{"formula": "diamond cubic elemental silicon", "case": "selenium–germanium complex (Se_Si–Ge_Si), spin state with total moment 1 μB for defect charge +1 and 0 μB for defect charge 0", "xc": "DD-r2SCAN", "total mass-weighted distortion ΔQ (+1/0) [amu^½ Å]": 0.37, "largest atomic displacement between the +1 and 0 charge states [Å]": 0.02}
{"formula": "rutile titania", "sg": "P42/mnm", "case": "osmium incorporated on the titanium sublattice (Os_Ti), spin state with total moment 2 μB for defect charge 0 and 1 μB for defect charge -1", "xc": "HISS", "remark": "depends on the cell's size", "total mass-weighted distortion ΔQ (0/-1) [amu^½ Å]": 1.25, "largest atomic displacement between the 0 and -1 charge states [Å]": 0.08}